First-principles data

| Crystal | Space group | Case | Theory | Remark | Result |
|---|---|---|---|---|---|
| ferroelectric orthorhombic HfO2 | - | Hf-site Ta next to Hf-site La (TaHf–LaHf) | PBE0 | the host may rearrange around La_Hf–Ta_Hf(+2); the host may rearrange around La_Hf(+1) | binding energy of the complex for La_Hf⁺¹ + Ta_Hf⁺¹ → (La_Hf–Ta_Hf)⁺² (> 0 is attractive) 0.03 eV |
| corundum (Al2O3) | - | O-site N next to Al-site Ga (NO–GaAl) | hybrid DFT (HSE06) | Ga_Al–N_O(+4) may not be converged; N_O(+4) may not be converged | binding energy of the complex for Ga_Al⁰ + N_O⁺⁴ → (Ga_Al–N_O)⁺⁴ (> 0 is attractive) 0.30 eV |
| monoclinic ZrO2 | P2_1/c | Zr-site Mg next to O-site Cl (MgZr–ClO) | PBE0 | the host may rearrange around Cl_O–Mg_Zr(+1) | binding energy of the complex for Cl_O⁺¹ + Mg_Zr⁰ → (Cl_O–Mg_Zr)⁺¹ (> 0 is attractive) 1.33 eV |
| AlN | - | Al vacancy next to N-site C (VAl–CN) | hybrid DFT (HSE06) | C_N–v_Al(-4) may not be converged; C_N–v_Al can rearrange into a lower defect; v_Al can rearrange into a lower defect | binding energy of the complex for EF at the CBM (> 0 is attractive) -1.99 eV |